Computed values

amorphous Si3N4 surface with 4.3 NH2 nm⁻² and 4.3 NH nm⁻², reaction N-H* + MoCl5 → N-MoCl4* + HCl at a full inhibitor layer of 1,2,4-triazole (bound by triazole + NH2* → C2H2N3* + NH3; 3.4 per nm²), less one molecule per cell,, 1.16 nm² of surface per supercell by r²SCAN+rVV10 (remark: an unconfirmed saddle; one patch of a glass that a learned potential made; the slab has a lower form) => Bader charge on the reacting H atom in the transition state 0.38 e, Bader charge on the reacting Mo atom in the transition state 2.12 e, Bader charge on the reacting Cl atom in the transition state -0.39 e
Ru(0001) (clean surface), reaction [C6H5N]H* + Hf(NMe2)4 → [C6H5N]Hf(NMe2)3* + HNMe2 (Hf(NMe2)4 = tetrakis(dimethylamido)hafnium) at a full inhibitor layer of aniline (bound by aniline → C6H6N* + ½ H2; 1.9 per nm²), 1.57 nm² of surface per supercell by r²SCAN+rVV10 => Bader charge on the reacting H atom in the transition state 0.45 e, Bader charge on the reacting Hf atom in the transition state 2.44 e
AlN(10-10), with one NH2 on each top Al and one H on each top N, reaction N-H* + AlEt3 → N-AlEt2* + C2H6 (first ligand exchange), 0.93 nm² cell by r²SCAN+rVV10 => Bader charge on the reacting H atom in the transition state 0.39 e, Bader charge on the reacting Al atom in the transition state 2.42 e, Bader charge on the reacting C atom in the transition state -0.46 e
amorphous Al2O3 with 7.2 OH/nm², reaction O-H* + Si(nBu)(OH)3 → O-Si(nBu)(OH)2* + H2O (Si(nBu)(OH)3 = butyltrihydroxysilane), 1.11 nm² of surface per supercell by r²SCAN+rVV10 (remark: one patch of a glass that a learned potential made; the saddle covers only part of the step; the slab has a lower form) => Bader charge on the reacting H atom in the transition state 0.64 e, Bader charge on the reacting Si atom in the transition state 3.22 e
amorphous SiO2 with 4.1 OH/nm², reaction O-H* + HfCp(OMe)3 → O-Hf(C5H5)(OMe)2* + MeOH (HfCp(OMe)3 = (cyclopentadienyl)trimethoxohafnium) at a full inhibitor layer of bis(dimethylamino)dimethylsilane (bound by SiMe2(NMe2)2 + H* → SiC4H12N* + C2H7N; 2.1 per nm²), less one molecule per cell,, 1.45 nm² of surface per supercell by r²SCAN+rVV10 (remark: one patch of a glass that a learned potential made; the reference layer relaxed to a lower form; the slab has a lower form) => Bader charge on the reacting H atom in the transition state 0.65 e, Bader charge on the reacting Hf atom in the transition state 2.53 e
otherwise hydrogen-covered GaN (0001) face with a single Al atom incorporated at the closest equivalent outermost-layer site not directly bonded to the reaction center, reaction CH3* + H* → CH4(g) (recombinative desorption) at two neighbouring top atoms (Ga-CH3 and Ga-H), 0.75 ML H coverage, 1.05 nm² surface cell by r²SCAN+rVV10 => Bader charge on the reacting H atom in the transition state 0.08 e, Bader charge on the reacting C atom in the transition state -0.43 e
amorphous TiO2 with 4.1 OH/nm², reaction O-H* + HfI4 → O-HfI3* + HI, 1.46 nm² of surface per supercell by r²SCAN+rVV10 (remark: one patch of a glass that a learned potential made) => Bader charge on the reacting H atom in the transition state 0.20 e, Bader charge on the reacting Hf atom in the transition state 2.29 e, Bader charge on the reacting I atom in the transition state -0.18 e
(100) face of MgO with no preadsorbed species, etch step *OH + *OH → *O + H2O(g) (H2O forming from OH and a neighbouring OH; once the site has reacted with 2 HF), simulation box with 1.41 nm² in-plane area by r²SCAN+rVV10 (remark: the saddle covers only a later part of the step; charges from the smooth valence density) => Bader charge on the reacting H in the TS 0.63 e
amorphous Ta2O5 with 4.7 OH/nm², reaction O-H* + HfCl4 → O-HfCl3* + HCl at a full inhibitor layer of trimethoxy(propyl)silane (bound by Si(nPr)(OMe)3 + H* → SiC5H13O2* + CH4O; 1.6 per nm²), less one molecule per cell,, 1.27 nm² of surface per supercell by r²SCAN+rVV10 (remark: one patch of a glass that a learned potential made; the slab has a lower form) => Bader charge on the reacting H atom in the transition state 0.42 e, Bader charge on the reacting Hf atom in the transition state 2.56 e, Bader charge on the reacting Cl atom in the transition state -0.44 e
hydroxyl-covered (-111) face of monoclinic-phase HfO2 with 2.3 singly coordinated and 2.3 bridging OH species per nm², reaction O-H* + Hf(NMe2)4 → O-Hf(NMe2)3* + HNMe2 (Hf(NMe2)4 = tetrakis(dimethylamido)hafnium), 1.31 nm² of surface per supercell by r²SCAN+rVV10 => Bader charge on the reacting H atom in the transition state 0.56 e, Bader charge on the reacting Hf atom in the transition state 2.59 e, Bader charge on the reacting N atom in the transition state -1.24 e
Cu2O(100) with 5.6 bridging OH per nm² (a model of copper's native oxide), reaction C6H11O* + H* → C6H12O at a full inhibitor layer of 3-hexyne (bound by hexyne + H* → C6H11*; 2.8 per nm²), 1.43 nm² cell by r²SCAN+rVV10 => Bader charge on the reacting H atom in the transition state 0.64 e